Calculated properties

Cd3HgZn2Se6 (P3m1, #156) by PET-OMat-S (machine-learned potential) → lowest zone-center optical phonon frequency (negative if imaginary) 21.10 1/cm, average lattice thermal conductivity at 300 K 1.907 W m-1 K-1, κ_ph(300 K) perpendicular to the c axis 2.111 W m-1 K-1, lattice contribution to the c-axis thermal conductivity at 300 K 1.500 W m-1 K-1, direction-averaged lattice contribution to the thermal conductivity at 300 K with every element isotopically pure 1.931 W m-1 K-1